Calculated properties

Al2TeSe4(101) slab [I4/m], 9.7 Å film by r2SCAN+D4 => CBM depth below vacuum 4.11 eV
RuIr8, film, in (110) orientation,, about 12 Å thick ({100} on the underlying cubic axes), with Au for the outermost Ir by optB88-vdW => average DOS within approximately ±0.2 eV of the Fermi level 1.028 states/eV per atom